## a free-standing (100) film of 8 cation layers cut from tetragonal (P42/nmc) ZrO2, indexed on a 3.6 × 3.6 × 5.2 Å cell, with 1 HF taken up on each face per 37 Å² cell
r²SCAN+rVV10 results
remark: not checked against measurements
ECoN in cation layer 1 from the surface (mean of both sides): 5.7
ECoN in cation layer 2 from the surface (mean of both sides): 6.9
ECoN in cation layer 3 from the surface (mean of both sides): 6.5
ECoN in cation layer 4 from the surface (mean of both sides): 6.6

## slab model of the orthorhombic Pca21 HfO$_{2}$ (001) surface (free-standing, 6 cation layers), NH-for-O substitution on both sides, 1 per side per 26 Å² cell, polar c-axis, sides named by the as-cut polarization direction
r²SCAN+rVV10 results
remark: not checked against measurements; the film left that phase as it relaxed, and what it became depends on the search
eff. coordination no., cation layer 1 from the positive-polarization side: 4.9
eff. coordination no., cation layer 2 from the positive-polarization side: 6.4
eff. coordination no., cation layer 3 from the positive-polarization side: 6.6
eff. coordination no., cation layer 4 from the positive-polarization side: 6.6
eff. coordination no., cation layer 5 from the positive-polarization side: 6.4
eff. coordination no., cation layer 6 from the positive-polarization side: 4.9